Simulation summary

Be4B (P4/nmm), Zn substituting for Be (11-fold site), 12.5% Zn / HSE / electronic density of states near the Fermi level (within about 0.4 eV): 0.084 states/eV per atom
Mo1 S8 Ta2 W1 (P3m1) / r2SCAN+D3(BJ) (remark: doubtful: the cell's symmetry or starting geometry may have kept it from a lower structure) / electronic density of states near the Fermi level (within about 0.4 eV): 0.318 states/eV per atom